Task: estimate the r2SCAN+rVV10 result for Li2CaZrCl8 (space group P-1).
Answer: electron mass parallel to the c-axis 1.3 mₑ and electron effective mass m* along a direction tilted 14° from the reciprocal axis b* 4.2 mₑ

Task: estimate the r2SCAN+rVV10 result for bismuth telluroiodide (space group P6_3mc).
Answer: electron eff. mass (ab plane) 0.30 mₑ and electron mass parallel to the c-axis 1.1 mₑ

Q: What does r2SCAN give for CsF3Li2 (space group Cmcm)?
A: The electron effective mass along a is 0.54 mₑ, the b-axis electron effective mass is 0.58 mₑ and the electron mass parallel to the c-axis is 0.61 mₑ.

Task: estimate the r2SCAN result for alamosite (lead metasilicate).
Answer: b-axis electron effective mass 0.53 mₑ, electron m* at 19° relative to the a–b plane normal 1.6 mₑ and electron mass 19° off the a-axis 4.6 mₑ

Q: What does r2SCAN+rVV10 give for CsGa3S5 (space group P2_1/c)?
A: The me* at 9° from the (100) plane normal is 0.35 mₑ, the b-axis electron effective mass is 0.38 mₑ and the me* at 9° from c is 0.55 mₑ.

Q: What does r2SCAN give for CaGeP2 (space group I-42d)?
A: The electron eff. mass (ab plane) is 0.58 mₑ and the electron mass parallel to the c-axis is 0.49 mₑ.

Q: What does r2SCAN+rVV10 give for F5O2Sb3 (space group P2/c)?
A: The electron mass parallel to the c-axis is 0.94 mₑ and the b-axis electron effective mass is 0.94 mₑ.

Task: estimate the r2SCAN+rVV10 result for C32H26F10N2O4 (space group P-1).
Answer: electron effective mass me* at 16° to [1−10] 50 mₑ

Task: estimate the r2SCAN+rVV10 result for ThSe3 (space group P21/m).
Answer: electron effective mass along a 0.17 mₑ, effective mass of electrons along the ab-plane normal 3.8 mₑ and b-axis electron effective mass 6.5 mₑ

Task: estimate the r2SCAN+rVV10 result for MgRb2Se4Sn (space group I-42m).
Answer: electron eff. mass (ab plane) 0.51 mₑ and electron mass parallel to the c-axis 0.30 mₑ

Task: estimate the r2SCAN+rVV10 result for BrGeLaZn (space group R-3m).
Answer: electron eff. mass (ab plane) 0.56 mₑ and electron mass parallel to the c-axis 0.72 mₑ

Q: What does r2SCAN+rVV10 give for KMgAuTe2 (space group Cmme)?
A: The b-axis electron effective mass is 0.39 mₑ, the electron effective mass along a is 0.55 mₑ and the electron mass parallel to the c-axis is 0.61 mₑ.

Q: What does r2SCAN+rVV10 give for C12H24Cl2CuMn2N4O8 (space group P-1)?
A: The conduction-band effective mass along the [110] axis is 9.4 mₑ.

Task: estimate the r2SCAN result for La2Zr2O5Se2 (space group I4/mmm).
Answer: electron eff. mass (ab plane) 0.53 mₑ

Task: estimate the r2SCAN result for ScTaIr2Sb2 (space group Pmn21).
Answer: electron mass parallel to the c-axis 0.46 mₑ, electron effective mass along a 0.71 mₑ and b-axis electron effective mass 0.97 mₑ

Task: estimate the r2SCAN result for Li3SbS3 (space group Pna21).
Answer: electron mass parallel to the c-axis 0.43 mₑ, b-axis electron effective mass 0.87 mₑ and electron effective mass along a 1.7 mₑ

Q: What does r2SCAN give for NaMg(SO4)F·2H2O (space group P2_1/m)?
A: The me* at 20° from c is 0.52 mₑ, the me* at 20° from the (100) plane normal is 0.53 mₑ and the b-axis electron effective mass is 0.54 mₑ.

Task: estimate the r2SCAN+rVV10 result for C12H12N8NiO (space group P-1).
Answer: electron effective mass me* at 6° to [110] 12 mₑ

Task: estimate the r2SCAN result for As2O12SZr2 (space group Cc).
Answer: me* at 4° from c 6.3 mₑ, b-axis electron effective mass 9.1 mₑ and me* at 4° from the (100) plane normal 15 mₑ

Q: What does r2SCAN give for F7Fr3Th (space group Cm)?
A: The b-axis electron effective mass is 0.47 mₑ, the me* at 3° from c is 0.50 mₑ and the me* at 3° from the (100) plane normal is 0.57 mₑ.

Task: estimate the r2SCAN+rVV10 result for Br4Fr5H (space group I4/mmm).
Answer: electron eff. mass (ab plane) 0.36 mₑ and electron mass parallel to the c-axis 6.5 mₑ

Q: What does r2SCAN+U give for Mn3Cr(PO4)6 (space group R3)?
A: The electron eff. mass (ab plane) is 5.3 mₑ and the electron mass parallel to the c-axis is 4.8 mₑ.

Task: estimate the r2SCAN+rVV10 result for CsHoCdTe3 (space group Cmcm).
Answer: electron effective mass along a 0.22 mₑ, electron mass parallel to the c-axis 1.2 mₑ and b-axis electron effective mass 3.0 mₑ

Task: estimate the r2SCAN+U result for BaCoO8V2 (space group P-3).
Answer: electron eff. mass (ab plane) 14 mₑ and electron mass parallel to the c-axis 15 mₑ

Q: What does r2SCAN give for RbTlRhF6 (space group P312)?
A: The electron eff. mass (ab plane) is 18 mₑ.

Q: What does r2SCAN give for O12Sm6W (space group R-3)?
A: The electron eff. mass (ab plane) is 14 mₑ and the electron mass parallel to the c-axis is 5.2 mₑ.

Q: What does r2SCAN give for Ag6BaO4 (space group Pnna)?
A: The b-axis electron effective mass is 0.87 mₑ, the electron effective mass along a is 1.1 mₑ and the electron mass parallel to the c-axis is 2.5 mₑ.

Q: What does r2SCAN give for TlIn2IO8 (space group Cmmm)?
A: The electron effective mass along a is 0.16 mₑ, the electron mass parallel to the c-axis is 0.20 mₑ and the b-axis electron effective mass is 0.24 mₑ.

Q: What does r2SCAN+rVV10 give for C10H8O3 (space group P-1)?
A: The me* at 2° from c is 1.6 mₑ and the electron effective mass me* at 16° to [110] is 13 mₑ.

Task: estimate the r2SCAN+rVV10 result for C6H2N6O2 (space group P2_1/c).
Answer: b-axis electron effective mass 9.0 mₑ and me* at 4° from the (100) plane normal 40 mₑ

Q: What does r2SCAN+rVV10 give for BaH4Se3 (space group Pmc2_1)?
A: The b-axis electron effective mass is 0.56 mₑ, the electron effective mass along a is 0.69 mₑ and the electron mass parallel to the c-axis is 1.2 mₑ.

Task: estimate the r2SCAN+rVV10 result for C6H6BrNO2 (space group P2_1/c).
Answer: b-axis electron effective mass 7.1 mₑ, electron mass 11° off the a-axis 8.5 mₑ and electron m* at 11° relative to the a–b plane normal 19 mₑ